{"formula": "Nb2W2MoS10", "sg": "Cm", "case": "freestanding sheet, 2 monolayers", "xc": "r2SCAN+D3(BJ)-ATM", "density of states N(E) averaged over approximately EF ± 0.2 eV [states/eV per atom]": 0.329}
{"formula": "BaTaS3", "sg": "P63/mmc", "case": "(10-10) surface, 12.0 Å film", "xc": "GGA-PBE", "remark": "doubtful", "density of states N(E) averaged over approximately EF ± 0.2 eV [states/eV per atom]": 0.275}
{"formula": "AgIn", "case": "(100) film, about 7 Å thick (on the ordered crystal's own axes), with Sn for the outermost In", "xc": "GGA-PBEsol", "remark": "doubtful", "density of states N(E) averaged over approximately EF ± 0.2 eV [states/eV per atom]": 0.560}
{"formula": "Zr3Ru3VSi2", "sg": "P-62m", "xc": "GGA-PBE", "density of states N(E) averaged over approximately EF ± 0.2 eV [states/eV per atom]": 0.667}
{"formula": "Li2PdGa", "sg": "F-43m", "case": "(110) surface, 12.8 Å film", "xc": "GGA-PBE", "density of states N(E) averaged over approximately EF ± 0.2 eV [states/eV per atom]": 0.442}
{"formula": "(311) fcc Cu surface", "case": "t_film = 14.0 Å", "xc": "LDA", "density of states N(E) averaged over approximately EF ± 0.2 eV [states/eV per atom]": 0.320}
{"formula": "(010) Ta4V surface", "sg": "Fmmm", "case": "t_film = 4.6 Å", "xc": "GGA-PBEsol", "density of states N(E) averaged over approximately EF ± 0.2 eV [states/eV per atom]": 1.428}
{"formula": "VMoGe4", "sg": "P21/m", "case": "(010) surface, 3.4 Å film", "xc": "GGA-PBEsol", "density of states N(E) averaged over approximately EF ± 0.2 eV [states/eV per atom]": 1.252}
{"formula": "TiNbO4", "sg": "Cmmm", "case": "(010) surface, 10.2 Å film", "xc": "vdW-DF-C09", "density of states N(E) averaged over approximately EF ± 0.2 eV [states/eV per atom]": 0.575}
{"formula": "(001) pyrite-type AuSb2 surface", "case": "t_film = 10.2 Å", "xc": "GGA-PBE", "density of states N(E) averaged over approximately EF ± 0.2 eV [states/eV per atom]": 0.391}
{"formula": "Ta", "case": "(001) film, about 10 Å thick", "xc": "GGA-PBE", "density of states N(E) averaged over approximately EF ± 0.2 eV [states/eV per atom]": 0.863}
{"formula": "(10-10) Fe2P-type Pt2Ge surface", "case": "t_film = 5.9 Å", "xc": "GGA-PBEsol", "density of states N(E) averaged over approximately EF ± 0.2 eV [states/eV per atom]": 0.497}
{"formula": "Sn2TeS2Se", "sg": "Cm", "case": "freestanding sheet, 2 monolayers", "xc": "LDA", "density of states N(E) averaged over approximately EF ± 0.2 eV [states/eV per atom]": 0.155}
{"formula": "FePtGa2", "sg": "P4/mmm", "case": "(110) surface, 4.2 Å film", "xc": "PW91", "remark": "doubtful", "density of states N(E) averaged over approximately EF ± 0.2 eV [states/eV per atom]": 1.505}
{"formula": "WMo2", "sg": "Fmmm", "xc": "LDA", "density of states N(E) averaged over approximately EF ± 0.2 eV [states/eV per atom]": 0.581, "average Fermi velocity [10⁵ m/s]": 7.441}
{"formula": "(11-20) NiAs-type CrSb surface", "sg": "P6_3/mmc", "case": "t_film = 7.9 Å", "xc": "GGA-PBE", "density of states N(E) averaged over approximately EF ± 0.2 eV [states/eV per atom]": 0.530, "spin polarization near the Fermi level [%]": 60.94, "maximum site-projected spin moment [Bohr magnetons]": 3.830}